bare Ru(0001), reaction CCTBA → C12H9Co2O6* + H* (by C-H scission; CCTBA = dicobalt hexacarbonyl tert-butylacetylene) at a full inhibitor layer of butanethiol (bound by BuSH → C4H9S* + ½ H2; 5.7 per nm²), 1.57 nm² cell, gas at 10 Pa
functional: transition-state theory on rev-vdW-DF2//r2SCAN+rVV10
remark: not checked against measurements; a surface atom is drawn up, over an unknown barrier; from a constrained structure, not a true saddle; with estimated vibrations
lg(k/s⁻¹) for the reaction starting from the adsorbed state, 250 °C: -52.2

clean W(110), reaction Mo(NtBu)2(NMe2)2 → Mo(NtBu)(NMe2)2* + NtBu* (Mo(NtBu)2(NMe2)2 = bis(tert-butylimido)bis(dimethylamido)molybdenum) at a full inhibitor layer of aniline (bound by aniline → C6H6N* + ½ H2; 2.7 per nm²), less one molecule per cell,, 1.48 nm² slab cell, gas phase at 10 Pa
functional: transition-state theory on optB88-vdW//r2SCAN+rVV10
remark: not checked against measurements; from a constrained structure, not a true saddle; with estimated vibrations
lg(k/s⁻¹) for the reaction starting from the adsorbed state, 250 °C: -13.7

bare Mo(110), reaction [C4H7O]* + MoF6 → F* + [C4H7O]MoF5* at a full inhibitor layer of butanal (bound by butanal → C4H7O* + ½ H2; 5.9 per nm²), less one molecule per cell,, 1.54 nm² cell, gas at 10 Pa
functional: transition-state theory on rev-vdW-DF2//r2SCAN+rVV10
remark: not checked against measurements; from a constrained structure, not a true saddle; the adsorbed precursor is ionized, so this holds only at about one per cell; with estimated vibrations
lg(k/s⁻¹) for the reaction starting from the adsorbed state, 400 °C: 4.3

clean Co(0001), reaction Hf(NMe2)4 → Hf(NMe2)3* + NMe2* (Hf(NMe2)4 = tetrakis(dimethylamido)hafnium) at a full inhibitor layer of butylphosphonic acid (bound by BuPO3H2 → PC4H10O3* + ½ H2; 5.4 per nm²), less one molecule per cell,, 1.47 nm² slab cell, gas phase at 10 Pa
functional: transition-state theory on rev-vdW-DF2//r2SCAN+rVV10
remark: not checked against measurements; a structure isn't fully relaxed; from a constrained structure, not a true saddle; the inhibitors move aside, over an unknown barrier; with estimated vibrations
lg(k/s⁻¹) for the reaction starting from the adsorbed state, 250 °C: -45.0

a-HfO2 surface covered with fluorine at 6.7 atoms/nm², reaction [C2H6N]* + MoO2Cl2 → Cl* + [C2H6N]MoO2Cl at a full inhibitor layer of (dimethylamino)trimethylsilane (bound by SiMe3(NMe2) + F* → C2H6N* + SiC3H9F; 2.5 per nm²), less one molecule per cell,, 1.19 nm² slab cell, gas phase at 10 Pa
functional: transition-state theory on HSE06-D3(BJ)//r2SCAN+rVV10
remark: not checked against measurements; one patch of a glass that a learned potential made; the slab has a lower form; with estimated vibrations
lg(k/s⁻¹) for the reaction starting from the adsorbed state, 400 °C: -3.7

OH-terminated amorphous SiO2 (4.1 OH nm⁻²), reaction O-H* + Ru(EtCp)2 → O-Ru(EtCp)* + EtCpH (Ru(EtCp)2 = bis(ethylcyclopentadienyl)ruthenium) at a full inhibitor layer of phenylphosphonic acid (bound by PhPO3H2 + OH* → PC6H6O3* + H2O; 3.4 per nm²), 1.45 nm² slab cell, gas phase at 10 Pa
functional: transition-state theory on optB88-vdW//r2SCAN+rVV10
remark: not checked against measurements; a structure isn't fully relaxed; from a constrained structure, not a true saddle; one patch of a glass that a learned potential made; the slab has a lower form; with estimated vibrations
lg(k/s⁻¹) for the reaction starting from the adsorbed state, 250 °C: -86.0

OH-terminated amorphous InGaZnO4 (6.9 OH nm⁻²), reaction O-H* + Hf(MeCp)2Me(OMe) → O-Hf(MeCp)2(OMe)* + CH4 (Hf(MeCp)2Me(OMe) = methoxo(methyl)bis(methylcyclopentadienyl)hafnium), 1.16 nm² slab cell, gas phase at 10 Pa
functional: transition-state theory on rev-vdW-DF2//r2SCAN+rVV10
remark: this method missed its lab check on sticking probabilities; one patch of a glass that a learned potential made; the slab has a lower form
lg(k/s⁻¹) for the reaction starting from the adsorbed state, 250 °C: 8.3

clean (100) surface of TiN, reaction MoO2Cl2 → MoO2Cl* + Cl* at a full inhibitor layer of methanesulfonic acid (bound by MeSO3H → CH3SO3* + ½ H2; 5.6 per nm²), 1.78 nm² slab cell, gas phase at 10 Pa
functional: transition-state theory on optB88-vdW//r2SCAN+rVV10
remark: not checked against measurements; from a constrained structure, not a true saddle; its electronic state is in doubt; with estimated vibrations
lg(k/s⁻¹) for the reaction starting from the adsorbed state, 400 °C: -26.7

OH-terminated amorphous Al2O3 (7.2 OH nm⁻²), reaction MoCl5 → MoCl4* + Cl* at a full inhibitor layer of benzoic acid (bound by PhCOOH + OH* → C7H5O2* + H2O; 4.5 per nm²), 1.11 nm² slab cell, gas phase at 10 Pa
functional: transition-state theory on rev-vdW-DF2//r2SCAN+rVV10
remark: not checked against measurements; from a constrained structure, not a true saddle; one patch of a glass that a learned potential made; the slab has a lower form; with estimated vibrations
lg(k/s⁻¹) for the reaction starting from the adsorbed state, 400 °C: -27.0

clean Cu(110), reaction Ru(EtCp)2 → Ru(EtCp)* + EtCp* (Ru(EtCp)2 = bis(ethylcyclopentadienyl)ruthenium), 1.08 nm² slab cell, gas phase at 10 Pa
functional: transition-state theory on rev-vdW-DF2//r2SCAN+rVV10
remark: this method missed its lab check on sticking probabilities; crowded by its periodic images; the saddle covers only part of the step; with estimated vibrations
lg(k/s⁻¹) for the reaction starting from the adsorbed state, 250 °C: 1.9

disordered RuO2 on Ru(0001) with an OH density of 3.8 nm⁻² (ruthenium native-oxide model), reaction O-H* + Ru(tmm)(CO)3 → O-Ru(CO)3(tmm·H)* (Ru(tmm)(CO)3 = tricarbonyl(trimethylenemethane)ruthenium) at a full inhibitor layer of pyridine (bound by pyridine → pyridine*; 1.9 per nm²), 1.57 nm² slab cell, gas phase at 10 Pa
functional: transition-state theory on rev-vdW-DF2//r2SCAN+rVV10
remark: not checked against measurements; its electronic state is in doubt; one patch of a glass that a learned potential made; the reference layer relaxed to a lower form; with estimated vibrations
lg(k/s⁻¹) for the reaction starting from the adsorbed state, 250 °C: -1.7

2×1 reconstruction of Si(100) with one NH2 and one H coadsorbed on each dimer and NH2 at the same end of every dimer in a row, reaction [C4H9S]* + MoCl5 → Cl* + [C4H9S]MoCl4 at a full inhibitor layer of butanethiol (bound by BuSH + NH2* → C4H9S* + NH3; 3.4 per nm²), 1.18 nm² slab cell, gas phase at 10 Pa
functional: transition-state theory on optB88-vdW//r2SCAN+rVV10
remark: not checked against measurements; with estimated vibrations
lg(k/s⁻¹) for the reaction starting from the adsorbed state, 400 °C: 2.9

bare cubic TaN(100), distorted, reaction [C6H6N]* + Ta(NMe2)5 → NMe2* + [C6H6N]Ta(NMe2)4* (Ta(NMe2)5 = pentakis(dimethylamido)tantalum) at a full inhibitor layer of aniline (bound by aniline → C6H6N* + ½ H2; 3.9 per nm²), 1.54 nm² cell, gas at 10 Pa
functional: transition-state theory on optB88-vdW//r2SCAN+rVV10
remark: not checked against measurements; from a constrained structure, not a true saddle; its electronic state is in doubt; the ideal slab's distortion is peculiar to this cell; with estimated vibrations
lg(k/s⁻¹) for the reaction starting from the adsorbed state, 250 °C: -63.7

4H-SiC(0001), with one OH on each top Si atom, reaction O-H* + HfCp(NMe2)3 → O-Hf(NMe2)3* + CpH (HfCp(NMe2)3 = (cyclopentadienyl)tris(dimethylamido)hafnium), 0.98 nm² cell, gas at 10 Pa
functional: transition-state theory on rev-vdW-DF2//r2SCAN+rVV10
remark: this method missed its lab check on sticking probabilities; on the hexagonally stacked one of this polytype's two terraces; the saddle may be that of another motion; with estimated vibrations
lg(k/s⁻¹) for the reaction starting from the adsorbed state, 250 °C: -6.3

amorphous MoO3 with 4.1 OH per nm² (a model of molybdenum's native oxide), reaction [C2H3O2]* + MoCl5 → Cl* + [C2H3O2]MoCl4* at a full inhibitor layer of acetic acid (bound by AcOH + OH* → C2H3O2* + H2O; 4.1 per nm²), 1.46 nm² cell, gas at 10 Pa
functional: transition-state theory on HSE06-D3(BJ)//r2SCAN+rVV10
remark: not checked against measurements; a structure isn't fully relaxed; from a constrained structure, not a true saddle; one patch of a glass that a learned potential made; the reference layer relaxed to a lower form; with estimated vibrations
lg(k/s⁻¹) for the reaction starting from the adsorbed state, 400 °C: 5.7